compound, space group, case, theory, remark, result
Na2GeTeO6, R-3, -, hybrid DFT (HSE06), -, lowest optical phonon at the zone centre (negative if imaginary) 90.56 cm⁻¹
Sr2CrNbO6, C2/m, -, PET-OMat-S+D3(BJ) (machine-learned potential), not the ground state, volume 12.5 Å³/atom
tetragonal perovskite BaPbO3, -, -, hybrid DFT (HSE06), -, calculated band gap 0.37 eV
Cd6Si2N, Fm-3m, -, hybrid DFT (HSE06), -, calculated band gap 0.00 eV
RbScO2, P63/mmc, at 6 GPa, GW (G0W0 from r2SCAN), -, calculated smallest direct gap 6.153 eV
Ni4SnSiO8, F-43m, pressure: 8 GPa, LDA+U, -, volume 9.3 Å³/atom
Hf3ZrGeSi, C2, -, rev-vdW-DF2, -, density of states within about 0.4 eV of the Fermi level 0.487 states/eV per atom; energy of mixing from Hf4GeSi and Zr4GeSi in the I422 structure -7.202 meV/atom
ZnGa2GeN4, Pmm2, -, DFT (r2SCAN), -, formation energy -0.43 eV/atom